{"formula": "BaGa2Si4", "sg": "Fddd", "xc": "DFT-r2SCAN", "K0 [GPa]": 67}
{"formula": "BiNiO3", "sg": "P21/c", "xc": "DFT-r2SCAN", "K0 [GPa]": 140}